We ran B3LYP-D4/C-PCM on the third transition state in the aqueous cleavage of the Si-Si bond of SiH3-SiH3 (a cluster model of silicon) by NH2O⁻ (3 further explicit waters, etchant at 1 mol/L, associative path; at this point: H transfer) and found that its d(Si–Si) for the bond to the leaving group is 4.143 Å and its imaginary frequency magnitude is 950 cm⁻¹.
We ran B3LYP-D4/C-PCM on the second transition state in the aqueous cleavage of the Si-Si bond of SiF3-Si(OH)3 (a cluster model of silicon) by HF2⁻ (3 further explicit waters, etchant at 1 mol/L, associative path; at this point: Si-F forms and H transfer) and found that its d(Si–Si) for the bond to the leaving group is 2.345 Å, its imaginary frequency magnitude is 133 cm⁻¹, its Si···F distance for the bond being formed is 2.391 Å and its ∠(forming bond, bond to LG) is 79 deg.
When the second intermediate in the aqueous cleavage of the Si-Si bond of SiF2-Si on an edge of a ten-atom cage cut from silicon and capped with H, as on a (100) face (a cluster model of silicon) by NH2O⁻ (3 further explicit waters, etchant at 1 mol/L, associative path; at this point: adduct) is calculated with B3LYP-D4/C-PCM, the d(Si–Si) for the bond to the leaving group is 2.449 Å.
When the intermediate in the aqueous cleavage of the Si-Si bond of Si(SiH3)(OH)2-SiH3 (a cluster model of silicon) by water (4 further explicit waters, in pure water, direct path with no adduct; at this point: with the bond broken and a new group on the center) is calculated with B3LYP-D4/C-PCM, the d(Si–Si) for the bond to the leaving group is 4.277 Å.
When the first transition state in the aqueous cleavage of the Si-Si bond of SiH(OH)-SiH2 in the ring SiH(OH)(SiH2)5 (a cluster model of amorphous silicon) by HF2⁻ (3 further explicit waters, etchant at 1 mol/L, associative path; at this point: Si-F forms and 2 H transfers) is calculated with B3LYP-D4/C-PCM, the d(Si–Si) for the bond to the leaving group is 2.351 Å, the imaginary frequency magnitude is 201 cm⁻¹, the Si···F distance for the bond being formed is 2.496 Å and the ∠(forming bond, bond to LG) is 80 deg.
We ran B3LYP-D4/C-PCM on the intermediate in the aqueous oxidation of the Si-Si bond of SiH2F-SiH3 (a cluster model of silicon) by H2O2 with NH3 (3 further explicit waters, etchant at 1 mol/L, its parts already together, multistep oxidation; at this point: adduct) and found that its d(Si–Si) for the bond to the leaving group is 2.370 Å, its Si–O distance to the incoming group is 1.875 Å and its angle of the new bond relative to the bond to the leaving group is 86 deg.
We ran ωB97X-D3(BJ) on the gas-phase oxidative addition Ir(hfac)(CO) + Si2H6 -> Ir(SiH3)2(hfac)(CO) (hfac = hexafluoroacetylacetonate) (hfac: hexafluoroacetylacetonate) and found that its cleaved Si-Si bond distance in the product is 2.86 Å, its Mayer bond index of the former Si–Si bond in the product is 0.22, its length of the new iridium–silicon bond in the reaction product is 2.33 Å and its net atomic charge of Ir in the product from Hirshfeld population analysis is 0.11 e.
We ran B3LYP-D4/C-PCM on the transition state in the aqueous oxidation of the Si-Si bond of SiH2-Si on an edge of a ten-atom cage cut from silicon and capped with H, as on a (100) face (a cluster model of silicon) by H2O2 with HCl (3 further explicit waters, etchant at 1 mol/L, its parts already together, one-step oxidation; at this point: 2 Si-O bonds form, Si-Si breaks, O-O breaks and 2 H transfers) and found that its d(Si–Si) for the bond to the leaving group is 2.429 Å, its imaginary frequency magnitude is 463 cm⁻¹, its Si···O distance for the bond being formed is 1.928 Å and its ∠(forming bond, bond to LG) is 73 deg.
We ran B3LYP-D4/C-PCM on the first transition state in the aqueous oxidation of the Si-Si bond of Si(NH2)3-SiH3 (a cluster model of silicon-rich nitride) by H2O2 (3 further explicit waters, etchant at 1 mol/L, multistep oxidation; at this point: Si-O forms) and found that its d(Si–Si) for the bond to the leaving group is 2.334 Å, its imaginary frequency magnitude is 63 cm⁻¹, its Si···O distance for the bond being formed is 2.435 Å and its ∠(forming bond, bond to LG) is 76 deg.